First-principles data

PBEsol run on magnesium impurity at the CSL Σ3 (111)[1-10] symmetric tilt boundary in face-centred cubic aluminum, areal solute density 1/0.83 nm⁻² (remark: the same calculation in r2SCAN missed its lab check) finished: E_seg,min (from a bulk Al substitutional site, negative if bound) = -0.03 eV
PBEsol run on Sc segregant at the Ti-terminated Al(111)/TiN(111) coincidence interface, one solute atom per 0.90 nm², with TiN strained -1.7% and -1.7% to fit a 13:12 surface-cell match at 16.1° rotation (remark: not checked against measurements; an idealized interface, with no sites tried inside the TiN) finished: E_seg,min (from a bulk Al substitutional site, negative if bound) = -0.29 eV